Calculated properties

Ni7PdSi8 (100) surface (P-1), ISPIN = 1 by r²SCAN => surface energy 1.8 J/m²
chalcopyrite AgInS2 by r²SCAN => density 4.84 g/cm³, energy above competing phases -31 meV/atom, cohesive energy 3.37 eV/atom; vs measured: density = 4.97 g/cm³ (chalcopyrite)